Calculated properties

Crystal, Symmetry, System, Theory, Remark, Result
kyanite (Al2SiO5), -, "oxygen vacancy, 2i site at (0.44, 0.72, 0.94)", r²SCAN with HSE06 band edges, further charges may be stable, luminescence band width at 300 K for capture of an electron by the defect with charge +1 0.93 eV
indium aluminum antimonide In2AlSb3, "I-4m2, No. 119", antimony antisite on the aluminum site, r²SCAN+rVV10 with HSE06 band edges, -, number of singly occupied orbitals in the +2 charge state 0.00; number of singly occupied orbitals in the +1 charge state 1; number of singly occupied orbitals in the 0 charge state 0.00
BaBiO(BO3), "Pnma, No. 62", "(101) facet, top layer 2 O, then O", DFT-r2SCAN, -, surface energy per unit area 0.3 J/m2
beta-gallium oxide, -, zinc at the gallium position neighboring a gallium interstitial, DFT-HSE06, shallow levels aren't counted, only stable defect charge 2 e
InAlSb2, P-4m2, "In vacancy, in the growth that favours it most", r²SCAN+rVV10 with HSE06 band edges, -, defect formation energy of the -1 charge state for EF at the valence band edge 2.80 eV; defect formation energy of the -2 charge state for EF at the valence band edge 3.13 eV; defect formation energy of the -3 charge state for EF at the valence band edge 3.94 eV
Zn2GeSiN4, "P2_1, No. 4", aluminum at the germanium position, DFT-HSE06, further charges may be stable, (−/0) defect level above the top of the valence band 0.45 eV; (−/0) defect level below the bottom of the conduction band 3.71 eV
yttrium pentaphosphate (YP5O14), "C2/c, No. 15", "chlorine at the oxygen position, 8f position, fractional coordinates 0.08, 0.07, 0.09, synthesis conditions most favouring the defect", r²SCAN with HSE06 band edges, -, defect formation energy of the +1 charge state for EF at the valence band edge -2.00 eV; defect formation energy of the 0 charge state for EF at the valence band edge 2.54 eV; defect formation energy of the -1 charge state for EF at the valence band edge 6.17 eV
lead titanium oxide PbTi2O6, "C2/m, No. 12", "titanium vacancy, in equilibrium with the host's decomposition products", r²SCAN with HSE06 band edges, -, defect formation energy of the -4 charge state for EF at the valence band edge 11.43 eV